{"compound": "trigonal Te", "space_group": "P3₁21, #152", "system": "substitutional B dopant, with the pure elements as reservoirs", "method": "r2SCAN+rVV10 with HSE06 band edges", "remark": "an unsure finite-size correction; not checked against measurements", "formation energy with Fermi level in mid gap [eV]": 2.35, "most stable charge with Fermi level in mid gap [e]": -1}
{"compound": "zinc-blende GaP", "space_group": "F-43m", "system": "B on Ga's site, with the pure elements as reservoirs", "method": "HSE", "remark": "not checked against measurements", "formation energy with Fermi level in mid gap [eV]": 1.33, "most stable charge with Fermi level in mid gap [e]": 0.00, "formation energy with Fermi level at valence band top (charge 0) [eV]": 1.33}
{"compound": "tetragonal OSn", "system": "P-for-O substitution, with the pure elements as reservoirs", "method": "r2SCAN+rVV10 with HSE06 band edges", "remark": "an unsure finite-size correction; not converged with the cell's size; not checked against measurements", "formation energy with Fermi level in mid gap [eV]": 5.03, "most stable charge with Fermi level in mid gap [e]": -1}
{"compound": "tausonite (O₃SrTi)", "system": "As-for-Sr substitution, with the pure elements as reservoirs", "method": "HSE", "remark": "not checked against measurements", "formation energy with Fermi level in mid gap [eV]": 4.52, "most stable charge with Fermi level in mid gap [e]": 1, "formation energy with Fermi level at valence band top (charge +1) [eV]": 2.85}
{"compound": "zincblende Ge₀.₅Si₀.₅", "system": "P interstitial, with the pure elements as reservoirs", "method": "rev-vdW-DF2 with HSE06 band edges", "remark": "a lower state may be missing; not checked against measurements", "formation energy with Fermi level in mid gap [eV]": 3.25, "most stable charge with Fermi level in mid gap [e]": -1}
{"compound": "alpha-O₂Te", "space_group": "P4₁2₁2, #92", "system": "Ge-for-Te substitution, with the pure elements as reservoirs", "method": "rev-vdW-DF2 with HSE06 band edges", "remark": "not checked against measurements", "formation energy with Fermi level in mid gap [eV]": -0.47, "most stable charge with Fermi level in mid gap [e]": 0.00}
{"compound": "wurtzite AlN", "system": "Se-for-N substitution, with the pure elements as reservoirs", "method": "rev-vdW-DF2 with HSE06 band edges", "remark": "not converged with the cell's size; not checked against measurements", "formation energy with Fermi level in mid gap [eV]": 4.11, "most stable charge with Fermi level in mid gap [e]": 1}
{"compound": "alpha-As₂Se₃", "system": "Zn-for-As substitution, on the 4e site with 3 Se neighbours at a mean 2.42 Å, with the pure elements as reservoirs", "method": "rev-vdW-DF2 with HSE06 band edges", "remark": "not checked against measurements", "formation energy with Fermi level in mid gap [eV]": -0.15, "most stable charge with Fermi level in mid gap [e]": -1}
{"compound": "zinc-blende ZnSe", "space_group": "F-43m", "system": "Sn on Zn's site, with the pure elements as reservoirs", "method": "rev-vdW-DF2 with HSE06 band edges", "remark": "not checked against measurements", "formation energy with Fermi level in mid gap [eV]": 1.84, "most stable charge with Fermi level in mid gap [e]": 1}
{"compound": "tetragonal PbTiO3", "space_group": "P4mm", "system": "interstitial Mo, with the pure elements as reservoirs", "method": "r2SCAN with HSE06 band edges", "remark": "a lower state may be missing; an unsure finite-size correction; not checked against measurements", "formation energy with Fermi level in mid gap [eV]": 2.35, "most stable charge with Fermi level in mid gap [e]": 4}
{"compound": "alpha-Si3N4", "space_group": "P31c", "system": "interstitial Cr, in the growth that favours it most, with chemical potentials relative to the elements of 0 eV for Cr", "method": "r2SCAN with HSE06 band edges", "remark": "a lower state may be missing; not checked against measurements", "formation energy with Fermi level in mid gap [eV]": 2.73}
{"compound": "ordered Hf₀.₅Zr₀.₅O₂", "space_group": "Cmmm, #65", "system": "C-for-Zr substitution, with the pure elements as reservoirs", "method": "rev-vdW-DF2 with HSE06 band edges", "remark": "not checked against measurements", "formation energy with Fermi level in mid gap [eV]": 9.14, "most stable charge with Fermi level in mid gap [e]": 0.00}